YLuSi₂O₇ [#5], biaxially strained by -1.6% in the (001) plane; vdW-DF2; average electron effective mass: 0.50 m₀
bulk Janus 3R-MoSSe, biaxially strained by +2% in the (0001) plane, cell otherwise fixed; GLLB-SC; average electron effective mass: 0.68 m₀